Calculated properties

Compound; Symmetry; System; Functional; Calculated band gap [eV]; measured
Bi3Sb; R3m, #160; +1% biaxial strain in the (0001) plane; B3LYP; 0.00; -
lanthanum orthotantalate; P21/c, #14; -; AM05; 2.75; -
ordered WSe1.75Te0.25; P3m1, #156; +3% biaxial strain in the (0001) plane, other dimensions held; PBE+D3(BJ); 0.41; -
4H-zinc(II) sulfide; -; started as P63mc (form 2); HSE06@PBE; 3.37; band gap = 3.85 eV (4H)